Compound & Space group & System & Theory & Computed E_gap [eV] \\
\hline
BaNaNiF₆ & C2 & lattice fixed to that of BaCuNiF₆ & DFT-HSE06 & 3.08 \\
Cr₂Te₂ClI & Pmm2 & - & DFT-HSE06 & 0.00 \\